First-principles data

[DFT (PBEsol)] Hf10PbSi [C2/m]: Debye temperature from elastic constants = 227.1 K
[r2SCAN+D3(BJ)] monoclinic Zn2Rb2OSe2 [C2/m, #12], +2% uniaxial strain along [100]: atomic volume = 23.7 Å^3/atom
[SOGGA11] tetragonal NiMg [P4/mmm, #123]: atomic volume = 15.2 Å^3/atom
[HSE06+D3(BJ)] monoclinic NbTiSe4 [P2/m, #10], -2% biaxial strain in the (001) plane (remark: without LO-TO splitting): highest phonon wavenumber at q = 0 (without LO–TO splitting) = 352 cm-1
[HLE17] GaAlN2 [Pmc21], -3% biaxial strain in the (001) plane: calculated bandgap energy = 3.70 eV
[DFT (r2SCAN)] monoclinic Al2Ga2PSb2As [C2, #5]: lowest optical-branch frequency at the BZ center (negative for an imaginary mode) = 78.24 cm-1
[DFT (r2SCAN)] triclinic Mg6Se2TeS3 [P1, #1]: calculated bandgap energy = 3.19 eV
[mBEEF] tetragonal Be2BaSb2 [I4/mmm, #139]: calculated bandgap energy = 0.00 eV
[hybrid DFT (HSE06)] monoclinic Al2GaN2P [P2_1, #4]: calculated bandgap energy = 3.72 eV
[MACE-MPA-0 (machine-learned potential)] KHTe [P21/m] (remark: without LO-TO splitting): highest phonon wavenumber at q = 0 (without LO–TO splitting) = 2079 cm-1
[SevenNet-0 (machine-learned potential)] monoclinic MoNbGe4 [C2/m, #12]: formation energy from the elements = -0.24 eV atom⁻¹
[hybrid DFT (HSE06)] monoclinic Al2In4NSb3As2 [Pm, #6]: atomic volume = 26.9 Å^3/atom
[DFT (r2SCAN)] tetragonal NbYSe4 [I4_1/a, #88]: calculated density = 5.197 g/cc, average nearest-neighbor distance ⟨dNN⟩ = 2.512 Å, lattice constant a = 6.595 Å, unit-cell parameter c = 14.62 Å, average first-shell bond length around the Se site = 2.422 Å
[PET-OMat-S (machine-learned potential)] CaMn2Sb2 [P21/m] (remark: doubtful: it relaxed to a cell whose proportions differ from the given one's by over 8%): formation energy from the elements = -0.28 eV atom⁻¹
[DFT (PBEsol)] trigonal Cd3MgS3Se [P3m1, #156], -1.2% biaxial strain in the (0001) plane: atomic volume = 24.7 Å^3/atom
[DFT (LDA)] InGaAl2P4 [P-42m] (remark: doubtful: it includes the strain energy of another functional's geometry): formation energy from the elements = -0.44 eV atom⁻¹
[DFT (LDA)] MgLa2SiO6 [I4/m], -1.2% biaxial strain in the (001) plane: calculated bandgap energy = 3.19 eV
[SevenNet-l3i5 (machine-learned potential)] Yb2BiTe [R-3m]: elastic stiffness constant C44 = 17.96 GPa, νH = 0.371, longitudinal wave velocity of the polycrystalline aggregate = 2.275 km/s, polycrystalline transverse sound velocity = 1.031 km/s, Debye temperature from elastic constants = 107.7 K
[PET-OMat-S (machine-learned potential)] orthorhombic Pt2Mo [Immm, #71], -1% uniaxial strain along [100]: lowest optical-branch frequency at the BZ center (negative for an imaginary mode) = 99.03 cm-1
[PBEsol+DMFT] full-Heusler Fe2MnSi, +1.6% biaxial strain in the (110) plane: calculated bandgap energy = 0.00 eV
[DFT (r2SCAN)] BAl3N2As2 [P3m1]: calculated density = 3.795 g/cc, average nearest-neighbor distance ⟨dNN⟩ = 1.992 Å, lattice constant a = 3.430 Å, unit-cell parameter c = 11.58 Å, avg. NN distance at the B site (3 neighbors) = 2.031 Å
[BLYP] tetragonal Zn2NiFe [P4/mmm, #123]: DOS near EF (about ±0.2 eV) = 0.573 states/eV per atom, ⟨vF⟩ = 4.032 10⁵ m/s, spin polarization ratio near the Fermi energy = -40.98 %, largest local spin magnetic moment μ_spin = 2.409 μB
[HISS] TiMoSi [P4/nmm]: lowest optical-branch frequency at the BZ center (negative for an imaginary mode) = 140.5 cm-1
[r2SCAN+rVV10] tetragonal CuBa2O2F2 [I4/mmm, #139]: formation energy from the elements = -2.90 eV atom⁻¹
[hybrid DFT (HSE06)] AlNbO4 [Cmmm]: atomic volume = 10.2 Å^3/atom
[DFT (PBEsol)] monoclinic AuCrSe4 [P2/m, #10]: formation energy from the elements = -0.25 eV atom⁻¹
[PET-OMAD-S (machine-learned potential)] orthorhombic Ir2GeSb [Pmc2_1, #26]: Voigt–Reuss–Hill shear modulus = 68.47 GPa, Young's modulus (Voigt–Reuss–Hill average) = 180.4 GPa, νH = 0.317, longitudinal wave velocity of the polycrystalline aggregate = 4.271 km/s, polycrystalline transverse sound velocity = 2.209 km/s, Debye temperature from elastic constants = 285.6 K
[r2SCAN0] monoclinic SnCdCu2Se3Te [Cm, #8], -1% biaxial strain in the (010) plane: calculated Eg (direct) = 1.436 eV
[MS1] rhombohedral Zn5Se2Te3 [R3m, #160]: calculated Eg (direct) = 0.863 eV
[r2SCAN+D3(BJ)] triclinic Al4GaP4N [P1, #1] (remark: doubtful: it includes the strain energy of another functional's geometry): formation energy from the elements = -0.74 eV atom⁻¹
[hybrid DFT (HSE06)] cubic W4MoZr [F-43m, #216] (remark: doubtful: it includes the strain energy of another functional's geometry): formation energy from the elements = 0.22 eV atom⁻¹
[DFT (PBEsol)] orthorhombic CaK2H3F [Immm, #71], +1% biaxial strain in the (001) plane, other dimensions held: lowest optical-branch frequency at the BZ center (negative for an imaginary mode) = 61.84 cm-1